Simulation summary

BEEF-vdW predicts that BaPbTaNbO6 (space group I4/mmm, #139) (remark: doubtful: it includes the strain energy of another functional's geometry) has a ΔH_mix relative to BaPbTa2O6 (P4/mmm) and BaPbNb2O6 (P4/mmm) of -7.769 meV atom⁻¹.